DFT results

At the DFT-r2SCAN level, a Si atom occupying an Al lattice site (Si_Al) (site 3 of 3) in ScAlN₂ [C2/m, No. 12] (site fraction 1/8) shows a theoretical largest eigenvalue gap in the neighborhood of the Fermi level of 1.243 eV and a theoretical HOMO-LUMO gap of 0.000 eV.

According to DFT-HSE06, Ce substituting for La in Ba2LaTaO6 [R-3] (1 in 4) has a theoretical largest eigenvalue gap in the neighborhood of the Fermi level of 2.987 eV, a theoretical HOMO-LUMO gap of 2.185 eV, a total spin moment per cell of 1 μ_B and a highest spin moment of any atom of 0.920 μ_B.